First-principles data

[r2SCAN meta-GGA] Y2RhCu (space group P21/m): stiffness coefficient c46 = 5.3 GPa
[r2SCAN meta-GGA] InPd9Sb2 (space group P4/mmm): stiffness coefficient c11 = 221 GPa, stiffness coefficient c12 = 129 GPa, stiffness coefficient c13 = 135 GPa, stiffness coefficient c33 = 216 GPa, stiffness coefficient c44 = 65.0 GPa, stiffness coefficient c66 = 56.1 GPa
[r2SCAN meta-GGA] Pd8La (space group I4/mmm): stiffness coefficient c11 = 208 GPa, stiffness coefficient c12 = 99.6 GPa, stiffness coefficient c13 = 131 GPa, stiffness coefficient c33 = 171 GPa, stiffness coefficient c44 = 55.8 GPa, stiffness coefficient c66 = 15.1 GPa
[r2SCAN meta-GGA] Au5Ta (space group P-62m): stiffness coefficient c11 = 276 GPa, stiffness coefficient c12 = 157 GPa, stiffness coefficient c13 = 127 GPa, stiffness coefficient c33 = 257 GPa, stiffness coefficient c44 = 30.7 GPa
[r2SCAN+rVV10] C3H6LiO7P (space group P-1): stiffness coefficient c44 = 11.0 GPa, stiffness coefficient c55 = 16.9 GPa, stiffness coefficient c66 = 15.1 GPa, stiffness coefficient c14 = -1.8 GPa, stiffness coefficient c15 = 1.2 GPa, stiffness coefficient c16 = 0.8 GPa
[r2SCAN meta-GGA] SrCaC2O6 (space group C2/c): stiffness coefficient c11 = 88.1 GPa, stiffness coefficient c12 = 65.6 GPa, stiffness coefficient c13 = 63.0 GPa, stiffness coefficient c22 = 122 GPa, stiffness coefficient c23 = 29.4 GPa, stiffness coefficient c33 = 136 GPa
[r2SCAN meta-GGA] Sr6YAlB6O18 (space group R-3): stiffness coefficient c11 = 148 GPa, stiffness coefficient c12 = 49.8 GPa, stiffness coefficient c13 = 61.3 GPa, stiffness coefficient c33 = 211 GPa, stiffness coefficient c44 = 47.5 GPa, stiffness coefficient c14 = 0.0 GPa
[r2SCAN meta-GGA] Ba2ZnF6 (space group P21/c): stiffness coefficient c11 = 39.6 GPa, stiffness coefficient c12 = 31.2 GPa, stiffness coefficient c13 = 25.1 GPa, stiffness coefficient c22 = 70.9 GPa, stiffness coefficient c23 = 41.7 GPa, stiffness coefficient c33 = 74.4 GPa